crystal	system	functional	remark	result
AlCl3/GaN(10-10) with Ga–F capping on every top Ga and N–H capping on every top N	coverage 1.01 per nm², intact	rev-vdW-DF2//r2SCAN+rVV10	not checked against measurements; at best metastable, as a reacted form is lower in r2SCAN+rVV10	adsorption energy relative to ½ Al<sub>2</sub>Cl<sub>6</sub> -0.76 eV
AlMe3 adsorbed on bare TiN(111), ending in Ti	molecular adsorption, coverage 1.08 nm⁻²	rev-vdW-DF2	the same calculation in r2SCAN+rVV10 missed its lab check; may include a change of the slab's magnetic state; at best metastable, as a reacted form is lower in r2SCAN+rVV10	E<sub>ad</sub> with ½ E(Al2Me6) as the gas-phase reference -2.54 eV
atomic B on the Ni/Si-terminated NiSi(111) surface	axes b < a < c, 1.3 B atoms/nm², most stable site	rev-vdW-DF2	this method missed its lab check on pure metals	E<sub>ad</sub> of B with μ_B = E(BH<sub>3</sub>) − (3/2) E(H<sub>2</sub>) (gas-phase molecules, negative if exothermic) -1.02 eV
adsorbed N atom on the Mo(110) surface	lowest-energy site at a coverage of 1.8 N/nm²	RPBE on rescaled rev-vdW-DF2 geometries	the same calculation in rev-vdW-DF2 missed its lab check on pure metals	E<sub>ad</sub> of N with μ_N = E(NH<sub>3</sub>) − (3/2) E(H<sub>2</sub>) (gas-phase molecules, negative if exothermic) -0.62 eV
AlCl3-adsorbed α-cristobalite SiO2 (101) surface, 4.9 single silanol groups/nm²	coverage 0.61 per nm², intact	ωB97M-V//r2SCAN+rVV10	the same calculation in r2SCAN+rVV10 missed its lab check	adsorption energy relative to ½ Al<sub>2</sub>Cl<sub>6</sub> -1.00 eV
AlCl3 on an initially clean (110) surface of IrO2	coverage 0.83 per nm², intact	rev-vdW-DF2	the same calculation in r2SCAN+rVV10 missed its lab check; partly dissociated, with a bond stretched by over 18%; the thin slab distorts	adsorption energy relative to ½ Al<sub>2</sub>Cl<sub>6</sub> -3.14 eV
AlMe2Cl adsorbed on GaAs(100)-(2×2), ending in As dimers with one H each	coverage 0.78 per nm², intact	r2SCAN+rVV10	not checked against measurements	E<sub>ad</sub> with ½ E([AlMe2Cl]2) as the gas-phase reference -0.41 eV
AlMe3 adsorbed on bare amorphous Al2O3	coverage 0.90 per nm², intact	RPBE-D3//r2SCAN+rVV10	not checked against measurements; one small patch, and a learned potential made the glass; at best metastable, as a reacted form is lower in r2SCAN+rVV10	E<sub>ad</sub> with ½ E(Al2Me6) as the gas-phase reference -1.84 eV
AlCl3 + bare rutile SnO2(110) system	coverage 0.78 per nm², intact	HSE06-D3//r2SCAN+rVV10	not checked against measurements; partly dissociated, with a bond stretched by over 18%; depends on the slab's thickness	adsorption energy relative to ½ Al<sub>2</sub>Cl<sub>6</sub> -2.87 eV
atomic Cl on the Si-terminated tetragonal WSi2(112) surface	lowest-energy site at a coverage of 1.2 Cl/nm²	rev-vdW-DF2	this method missed its lab check on pure metals	adsorption energy (Cl taken from gaseous HCl minus ½ H2, negative if exothermic) -1.58 eV
clean InN(0001)-2×2 with In adatoms	reaction GaCl(g) → GaCl* (adsorption of a growth species), 1.30 nm² cell	HSE06-D3(BJ)//r2SCAN+rVV10	not checked against measurements; a bond of the slab itself opens; includes a rearrangement of the surface	adsorption energy E<sub>ads</sub> (negative if bound) -2.23 eV
AlMe2Cl adsorbed on chlorinated rutile TiO2(110), with 2.6 terminal Cl and 2.6 bridging Cl per nm²	molecular adsorption, coverage 0.87 nm⁻²	ωB97M-V//r2SCAN+rVV10	not checked against measurements; depends on the slab's thickness; at best metastable, as a reacted form is lower in r2SCAN+rVV10	E<sub>ad</sub> with ½ E([AlMe2Cl]2) as the gas-phase reference -1.03 eV
one H2 molecule on free-standing pristine monolayer 1H-MoSe2	-	RPBE-D3(0) on r2SCAN+rVV10 geometries	r2SCAN+rVV10 missed its lab check on the few such cases measured	physisorption energy (negative if bound) -0.060 eV
AlMe2Cl adsorbed on Ge(100)-(2×1), with one SH and one H on each dimer, and every SH on the same side of the row	coverage 0.78 per nm², intact	RPBE-D3//r2SCAN+rVV10	not checked against measurements	E<sub>ad</sub> with ½ E([AlMe2Cl]2) as the gas-phase reference -0.36 eV
freestanding WSe2 monolayer with adsorbed AlCl3	coverage 0.66 per nm², intact	rev-vdW-DF2//r2SCAN+rVV10	not checked against measurements	adsorption energy relative to ½ Al<sub>2</sub>Cl<sub>6</sub> -0.06 eV
clean Si(001)-2×1, with its top layer of As	reaction GaCH3(g) → GaCH3* (adsorption of a growth species), simulation cell of area 2.36 nm²	r2SCAN+rVV10	not checked against measurements; a bond of the slab itself opens	adsorption energy (negative if bound) -2.35 eV
clean GaP(001)-2×4 with mixed dimers	reaction InCl(g) → InCl* (adsorption of a growth species), simulation cell of area 2.36 nm²	RPBE//r2SCAN+rVV10	not checked against measurements	adsorption energy (negative if bound) -0.62 eV
AlMe2Cl adsorbed on hydroxylated monoclinic ZrO2(-111), with 2.3 terminal OH, 2.3 bridging OH and 2.3 H2O per nm²	molecular adsorption, coverage 0.75 nm⁻²	r2SCAN+rVV10	not checked against measurements; a bond of the surface opens	E<sub>ad</sub> with ½ E([AlMe2Cl]2) as the gas-phase reference -1.55 eV
one N2 molecule on free-standing pristine monolayer 1H-MoS2	-	HSE06-D3(BJ) on r2SCAN+rVV10 geometries	r2SCAN+rVV10 missed its lab check on the few such cases measured	physisorption energy (negative if bound) -0.141 eV
AlMe2Cl adsorbed on bare W(110)	coverage 0.88 per nm², intact	vdW-DF2	the same calculation in r2SCAN+rVV10 missed its lab check; at best metastable, as a reacted form is lower in r2SCAN+rVV10	E<sub>ad</sub> with ½ E([AlMe2Cl]2) as the gas-phase reference -0.65 eV
O adatom on the Si-terminated NiSi<sub>2</sub>(111) surface	lowest-energy site at a coverage of 2.0 O/nm²	r2SCAN+rVV10 on rescaled rev-vdW-DF2 geometries	the same calculation in rev-vdW-DF2 missed its lab check on pure metals	ΔE<sub>ads</sub> for H<sub>2</sub>O(g) + * → O* + H<sub>2</sub>(g) (negative if exothermic) 0.06 eV
P adatom on the mixed Al/Sc-terminated Al<sub>3</sub>Sc(111) surface	lowest-energy site at a coverage of 1.1 P/nm²	RPBE on rescaled rev-vdW-DF2 geometries	the same calculation in rev-vdW-DF2 missed its lab check on pure metals	E<sub>ad</sub> of P with μ_P = E(PH<sub>3</sub>) − (3/2) E(H<sub>2</sub>) (gas-phase molecules, negative if exothermic) -1.03 eV
one HF molecule on free-standing graphene with a divacancy whose 4 rim atoms are replaced by O	-	rev-vdW-DF2 on r2SCAN+rVV10 geometries	r2SCAN+rVV10 missed its lab check on the few such cases measured	physisorption energy (negative if bound) -0.300 eV
adsorbed N atom on the Rh(110) surface	lowest-energy site at a coverage of 1.6 N/nm²	RPBE on rescaled rev-vdW-DF2 geometries	the same calculation in rev-vdW-DF2 missed its lab check on pure metals	E<sub>ad</sub> of N with μ_N = E(NH<sub>3</sub>) − (3/2) E(H<sub>2</sub>) (gas-phase molecules, negative if exothermic) 0.87 eV
AlMe2Cl adsorbed on bare C54-TiSi2(001)	molecular adsorption, coverage 0.64 nm⁻²	r2SCAN+rVV10	not checked against measurements; the thin slab distorts; the surface is metastable, as it has a lower form; at best metastable, as a reacted form is lower in r2SCAN+rVV10	E<sub>ad</sub> with ½ E([AlMe2Cl]2) as the gas-phase reference -1.48 eV
one He atom on free-standing monolayer 1H-WS2 with two S vacancies, one in each face and as close as they can be	-	RPBE-D3(0) on r2SCAN+rVV10 geometries	r2SCAN+rVV10 missed its lab check on the few such cases measured	physisorption energy (negative if bound) -0.040 eV
adsorbed C atom on the Ru(0001) surface	lowest-energy site at a coverage of 1.7 C/nm²	r2SCAN+rVV10 on rescaled rev-vdW-DF2 geometries	the same calculation in rev-vdW-DF2 missed its lab check on pure metals	E<sub>ads</sub> = E(slab + C) − E(slab) − [E(CH<sub>4</sub>, gas) − 2 E(H<sub>2</sub>, gas)] 1.23 eV
AlMe2Cl adsorbed on chlorinated monoclinic HfO2(-111), with 2.3 terminal Cl and 6.9 bridging Cl per nm²	molecular adsorption, coverage 0.76 nm⁻²	r2SCAN+rVV10	not checked against measurements	E<sub>ad</sub> with ½ E([AlMe2Cl]2) as the gas-phase reference -0.07 eV
one Ne atom on free-standing graphene with a 21.8° tilt boundary of pentagons and heptagons	-	rev-vdW-DF2 on r2SCAN+rVV10 geometries	r2SCAN+rVV10 missed its lab check on the few such cases measured	physisorption energy (negative if bound) -0.038 eV
AlCl3 adsorbed on NH2/NH3-terminated AlN(0001), 3 NH2 and 1 NH3 per 4 top Al atoms	coverage 1.00 per nm², intact	HSE06-D3//r2SCAN+rVV10	not checked against measurements; the slab has an unscreened polarization field	adsorption energy relative to ½ Al<sub>2</sub>Cl<sub>6</sub> -2.05 eV
one N2 molecule on free-standing monolayer h-BN with a ten-atom hole (two fused rings) whose 8 rim atoms each carry one H	the relaxed defect's two sides differ, and one is called the upper	HSE06-D3(BJ) on r2SCAN+rVV10 geometries	r2SCAN+rVV10 missed its lab check on the few such cases measured	adsorption energy (in its physisorption well on the upper side, negative if bound) -0.113 eV; adsorption energy (in its physisorption well on the way out below, negative if bound) -0.109 eV
one H2 molecule on free-standing pristine monolayer 1H-TaS2	-	RPBE-D3(0) on rev-vdW-DF2 geometries	r2SCAN+rVV10 missed its lab check on the few such cases measured; the molecule can also react with the sheet	physisorption energy (negative if bound) -0.066 eV